First-principles data

gas-phase protolysis Pt(CH3)3Cp + HI → Pt(CH3)3I + CpH
functional: ωB97M-V//ωB97X-D3(BJ)
Eckart tunneling correction factor for the highest transition state at 100 °C: 1.1
Eckart tunneling correction factor for the highest transition state at 200 °C: 1.1
Eckart tunneling correction factor for the highest transition state at 300 °C: 1
Eckart tunneling correction factor for the highest transition state at 400 °C: 1

gas-phase abstraction Ru(Me-amd)2(CO)2 + CH3 → Ru(CH3NC(CH3)NCH2)(Me-amd)(CO)2 + CH4, Me-amd: N,N'-dimethylacetamidinate
functional: ωB97M-V//ωB97X-D3(BJ)
Eckart tunneling correction factor for the highest transition state at 100 °C: 4.2
Eckart tunneling correction factor for the highest transition state at 200 °C: 2.4
Eckart tunneling correction factor for the highest transition state at 300 °C: 1.8
Eckart tunneling correction factor for the highest transition state at 400 °C: 1.5

SiH₂Cl₂ + HBr → SiHBrCl₂ + H₂ (gas-phase protonolysis)
functional: ωB97M-V//ωB97X-D3(BJ)
Eckart tunneling correction factor for the highest transition state at 100 °C: 1.6
Eckart tunneling correction factor for the highest transition state at 200 °C: 1.3
Eckart tunneling correction factor for the highest transition state at 300 °C: 1.2
Eckart tunneling correction factor for the highest transition state at 400 °C: 1.1

reaction in which gaseous WCl₆ and Al(N(CH₃)₂)3 swap ligands to produce gaseous W(N(CH₃)₂)Cl₅ and Al(N(CH₃)₂)2Cl
functional: ωB97M-V//ωB97X-D3(BJ) (ωB97X-V for some structures)
Eckart tunneling correction factor for the highest transition state at 100 °C: 1
Eckart tunneling correction factor for the highest transition state at 200 °C: 1
Eckart tunneling correction factor for the highest transition state at 300 °C: 1
Eckart tunneling correction factor for the highest transition state at 400 °C: 1

the gas-phase silylation MoO2I2 + Si2Cl6 → MoO2(SiCl3)I + SiCl3I
functional: ωB97M-V//ωB97X-D3(BJ)
Eckart tunneling correction factor for the highest transition state at 100 °C: 1
Eckart tunneling correction factor for the highest transition state at 200 °C: 1
Eckart tunneling correction factor for the highest transition state at 300 °C: 1
Eckart tunneling correction factor for the highest transition state at 400 °C: 1

the gas-phase protolysis Ru(MeCp)2 + N2H4 → Ru(NH2NH)(MeCp) + MeCpH, MeCpH: 1-methylcyclopentadiene
functional: ωB97M-V//ωB97X-D3(BJ)
Eckart tunneling correction factor for the highest transition state at 100 °C: 1
Eckart tunneling correction factor for the highest transition state at 200 °C: 1
Eckart tunneling correction factor for the highest transition state at 300 °C: 1
Eckart tunneling correction factor for the highest transition state at 400 °C: 1

gas-phase protolysis Pt(MeCp)(CH3)3 + (CH3)2NNH2 → Pt(CH3N(CH3)NH)(MeCp)(CH3)2 + CH4
functional: ωB97M-V//ωB97X-D3(BJ)
Eckart tunneling correction factor for the highest transition state at 100 °C: 9.5
Eckart tunneling correction factor for the highest transition state at 200 °C: 3.2
Eckart tunneling correction factor for the highest transition state at 300 °C: 2.1
Eckart tunneling correction factor for the highest transition state at 400 °C: 1.7

the gas-phase ligand exchange WO2Cl2 + SiH(CH3)3 → WH(O)2Cl + SiCl(CH3)3
functional: ωB97M-V//ωB97X-D3(BJ)
Eckart tunneling correction factor for the highest transition state at 100 °C: 1
Eckart tunneling correction factor for the highest transition state at 200 °C: 1
Eckart tunneling correction factor for the highest transition state at 300 °C: 1
Eckart tunneling correction factor for the highest transition state at 400 °C: 1

the gas-phase abstraction Ir(acac)(cod) + CH3 → Ir(CH3C(O)CHC(CH2)O)(cod) + CH4, acac: acetylacetonate, cod: 1,5-cyclooctadiene
functional: ωB97M-V//ωB97X-D3(BJ)
Eckart tunneling correction factor for the highest transition state at 100 °C: 7.4
Eckart tunneling correction factor for the highest transition state at 200 °C: 3.2
Eckart tunneling correction factor for the highest transition state at 300 °C: 2.2
Eckart tunneling correction factor for the highest transition state at 400 °C: 1.8

the gas-phase ligand exchange Al(C2H5)(CH3)Cl + Zn(C2H5)2 → Al(C2H5)2Cl + Zn(C2H5)(CH3)
functional: ωB97M-V//ωB97X-D3(BJ)
Eckart tunneling correction factor for the highest transition state at 100 °C: 1
Eckart tunneling correction factor for the highest transition state at 200 °C: 1
Eckart tunneling correction factor for the highest transition state at 300 °C: 1
Eckart tunneling correction factor for the highest transition state at 400 °C: 1

ligand-exchange pathway from SiF₂(CH₃)₂ + Al(CH₃)₃ to SiF(CH₃)₃ + Al(CH₃)₂F in the gas phase
functional: ωB97M-V//ωB97X-D3(BJ)
Eckart tunneling correction factor for the highest transition state at 100 °C: 1
Eckart tunneling correction factor for the highest transition state at 200 °C: 1
Eckart tunneling correction factor for the highest transition state at 300 °C: 1
Eckart tunneling correction factor for the highest transition state at 400 °C: 1

gas-phase addition WOF4 + SiH3N(CH3)2 → W(N(CH3)2)(SiH3O)F4
functional: ωB97M-V//ωB97X-D3(BJ)
Eckart tunneling correction factor for the highest transition state at 100 °C: 1
Eckart tunneling correction factor for the highest transition state at 200 °C: 1
Eckart tunneling correction factor for the highest transition state at 300 °C: 1
Eckart tunneling correction factor for the highest transition state at 400 °C: 1

vapor-phase conversion of RhCl₃ into RhH(PH₂)Cl₃ via PH₃ oxidative addition
functional: ωB97M-V//ωB97X-D3(BJ)
remark: spin-contaminated
Eckart tunneling correction factor for the highest transition state at 100 °C: 1
Eckart tunneling correction factor for the highest transition state at 200 °C: 1
Eckart tunneling correction factor for the highest transition state at 300 °C: 1
Eckart tunneling correction factor for the highest transition state at 400 °C: 1

ligand-exchange pathway from Sn(CH₃)₂Cl₂ + Al(CH₃)₃ to Sn(CH₃)₃Cl + Al(CH₃)₂Cl in the gas phase
functional: ωB97M-V//ωB97X-D3(BJ)
Eckart tunneling correction factor for the highest transition state at 100 °C: 1
Eckart tunneling correction factor for the highest transition state at 200 °C: 1
Eckart tunneling correction factor for the highest transition state at 300 °C: 1
Eckart tunneling correction factor for the highest transition state at 400 °C: 1

gas-phase ligand exchange Ir(Me-amd)(CO)2 + Si2H6 → IrH(CO)2 + CH3NC(CH3)N(CH3)SiH2SiH3, Me-amd: N,N'-dimethylacetamidinate
functional: ωB97M-V//ωB97X-D3(BJ)
Eckart tunneling correction factor for the highest transition state at 100 °C: 1
Eckart tunneling correction factor for the highest transition state at 200 °C: 1
Eckart tunneling correction factor for the highest transition state at 300 °C: 1
Eckart tunneling correction factor for the highest transition state at 400 °C: 1

the gas-phase abstraction W((CH3)3CN)2(N(CH3)2)2 + CH3 → W((CH3)3CN)2(CH3NCH2)(N(CH3)2) + CH4
functional: ωB97M-V//ωB97X-D3(BJ)
Eckart tunneling correction factor for the highest transition state at 100 °C: 5
Eckart tunneling correction factor for the highest transition state at 200 °C: 2.6
Eckart tunneling correction factor for the highest transition state at 300 °C: 1.9
Eckart tunneling correction factor for the highest transition state at 400 °C: 1.6

B(CH₃)₂(NH₂) + NH₃ → B(CH₃)(NH₂)₂ + CH₄ (gas-phase protonolysis)
functional: ωB97M-V//ωB97X-D3(BJ)
Eckart tunneling correction factor for the highest transition state at 100 °C: 9
Eckart tunneling correction factor for the highest transition state at 200 °C: 3.1
Eckart tunneling correction factor for the highest transition state at 300 °C: 2
Eckart tunneling correction factor for the highest transition state at 400 °C: 1.6

Mo(CH₃O)Cl₄ + CH₃OH → Mo(CH₃O)₂Cl₃ + HCl (gas-phase protonolysis)
functional: ωB97M-V//ωB97X-D3(BJ)
Eckart tunneling correction factor for the highest transition state at 100 °C: 1
Eckart tunneling correction factor for the highest transition state at 200 °C: 1
Eckart tunneling correction factor for the highest transition state at 300 °C: 1
Eckart tunneling correction factor for the highest transition state at 400 °C: 1

O-atom transfer RhH(CO)₃(g) + N₂O(g) → RhH(O)(CO)₃(g) + N₂(g)
functional: ωB97M-V//ωB97X-D3(BJ)
Eckart tunneling correction factor for the highest transition state at 100 °C: 1.3
Eckart tunneling correction factor for the highest transition state at 200 °C: 1.2
Eckart tunneling correction factor for the highest transition state at 300 °C: 1.1
Eckart tunneling correction factor for the highest transition state at 400 °C: 1.1

the gas-phase ligand exchange Ti(CH3)2Cp2 + AlH3 → TiH(CH3)2Cp + AlH2Cp
functional: ωB97M-V//ωB97X-D3(BJ)
Eckart tunneling correction factor for the highest transition state at 100 °C: 1
Eckart tunneling correction factor for the highest transition state at 200 °C: 1
Eckart tunneling correction factor for the highest transition state at 300 °C: 1
Eckart tunneling correction factor for the highest transition state at 400 °C: 1

SiCl(CH₃)(OCH₃)₂ + CH₃OH → SiCl(OCH₃)₃ + CH₄ (gas-phase protonolysis)
functional: ωB97M-V//ωB97X-D3(BJ)
Eckart tunneling correction factor for the highest transition state at 100 °C: 3.5
Eckart tunneling correction factor for the highest transition state at 200 °C: 2
Eckart tunneling correction factor for the highest transition state at 300 °C: 1.6
Eckart tunneling correction factor for the highest transition state at 400 °C: 1.4

Pt(CH₃)(OH)(CO)₂ + H₂O → Pt(OH)₂(CO)₂ + CH₄ (gas-phase protonolysis)
functional: ωB97M-V//ωB97X-D3(BJ)
Eckart tunneling correction factor for the highest transition state at 100 °C: 11
Eckart tunneling correction factor for the highest transition state at 200 °C: 3.4
Eckart tunneling correction factor for the highest transition state at 300 °C: 2.2
Eckart tunneling correction factor for the highest transition state at 400 °C: 1.7

gas-phase abstraction from Ga(C₂H₅)₃ by NH₂ to form Ga(C₂H₄)(C₂H₅)₂ and NH₃
functional: ωB97M-V//ωB97X-D3(BJ)
Eckart tunneling correction factor for the highest transition state at 100 °C: 1
Eckart tunneling correction factor for the highest transition state at 200 °C: 1
Eckart tunneling correction factor for the highest transition state at 300 °C: 1
Eckart tunneling correction factor for the highest transition state at 400 °C: 1

SiH₂I₂ + (CH₃)₂NNH₂ → SiH₂INHN(CH₃)₂ + HI (gas-phase protonolysis)
functional: ωB97M-V//ωB97X-D3(BJ)
Eckart tunneling correction factor for the highest transition state at 100 °C: 1.4
Eckart tunneling correction factor for the highest transition state at 200 °C: 1.3
Eckart tunneling correction factor for the highest transition state at 300 °C: 1.2
Eckart tunneling correction factor for the highest transition state at 400 °C: 1.1